Calculated properties

the gas-phase reaction SiMe3Et → SiMe2Et + Me was studied in ωB97M(2)//PBE0-D3(BJ), where its bond dissociation enthalpy at 298 K equals 392.6 kJ/mol.